clean Ru(0001), N atom (in C2H6N; bonded to 2 C, and to 2 Ru of the surface) of reacted Sn(NMe2)4 (split into C6H18N3Sn (on Ru) and C2H6N (on Ru)), coverage 0.99 per nm² by r²SCAN+rVV10 (remark: other products may be lower) → length of the N–C bond 1.46 Å, length of the shortest bond from nitrogen to surface ruthenium 2.11 Å, maximum N–Ru bond distance to the substrate 2.21 Å, vertical position with respect to the top non-H surface atom prior to adsorption 1.8 Å
baddeleyite-type hafnium oxide, Nb-on-Hf substitution (Nb_Hf), net spin 0 μB at charge +1 and 1 μB at charge 0 by DFT-r2SCAN (remark: such energies were too low in their lab check) → Eem for electron capture at q = +1 (vertical, if radiative) 0.61 eV, vertical excitation energy from the defect level to the CBM, initial charge state 0 2.29 eV